First-principles data

We ran PET-MAD-S 1.6 (machine-learned potential) on Ti4Si3C in Fmmm and found that its minimum optical phonon frequency ω_min at the Γ point (imaginary modes negative) is -247.5 cm-1.
When orthorhombic Pb2ZrSnO6 in Pmm2 is calculated with SevenNet-l3i5 (machine-learned potential), the minimum optical phonon frequency ω_min at the Γ point (imaginary modes negative) is -60.70 cm-1.
When orthorhombic Hg3SSeTe in Imm2 is calculated with PET-OMAD-S (machine-learned potential), the minimum optical phonon frequency ω_min at the Γ point (imaginary modes negative) is 11.32 cm-1.
When rhombohedral zinc silicon nitride (ZnSiN2) in R3m is calculated with PBE+D3, the minimum optical phonon frequency ω_min at the Γ point (imaginary modes negative) is 166.0 cm-1.
When monoclinic Na2H2SbCl in Pm is calculated with PET-OMat-S (machine-learned potential), the minimum optical phonon frequency ω_min at the Γ point (imaginary modes negative) is -1352 cm-1.
When rock salt lead monoselenide in Fm-3m (-2% (111) biaxial strain) is calculated with DFT-PBE, the minimum optical phonon frequency ω_min at the Γ point (imaginary modes negative) is 26.47 cm-1.
When CsS2O6 in R-3m is calculated with r2SCAN+D4, the minimum optical phonon frequency ω_min at the Γ point (imaginary modes negative) is -513.9 cm-1.
We ran SevenNet-0 (machine-learned potential) on TiTa in Cmmm (+3% biaxial strain in the (001) plane, other dimensions held) and found that its minimum optical phonon frequency ω_min at the Γ point (imaginary modes negative) is 54.55 cm-1.
When monoclinic In4Al2Sb2PN3 in Pm is calculated with MACE-MPA-0 (machine-learned potential), the minimum optical phonon frequency ω_min at the Γ point (imaginary modes negative) is 15.51 cm-1.
We ran PET-OMat-S (machine-learned potential) on In3BP4 in P-43m and found that its minimum optical phonon frequency ω_min at the Γ point (imaginary modes negative) is 72.67 cm-1.
When In2B2PSbAs2 in C2 is calculated with PET-OMAD-S (machine-learned potential), the minimum optical phonon frequency ω_min at the Γ point (imaginary modes negative) is 74.94 cm-1.
We ran DFT-PBE on trigonal Hg3S2Se in P-3m1 and found that its minimum optical phonon frequency ω_min at the Γ point (imaginary modes negative) is -114.3 cm-1.
We ran MACE-MPA-0 (machine-learned potential) on BaPbZr2O6 in Amm2 and found that its minimum optical phonon frequency ω_min at the Γ point (imaginary modes negative) is -37.11 cm-1.
When orthorhombic NbNF in Cmmm is calculated with DFT-PBEsol, the minimum optical phonon frequency ω_min at the Γ point (imaginary modes negative) is -71.87 cm-1.
We ran EAM (force field) on monoclinic TaW7 in P2/m and found that its minimum optical phonon frequency ω_min at the Γ point (imaginary modes negative) is 86.22 cm-1.
When ZnNiBi2 in P-3m1 is calculated with MACE-MPA-0 (machine-learned potential), the minimum optical phonon frequency ω_min at the Γ point (imaginary modes negative) is 70.98 cm-1.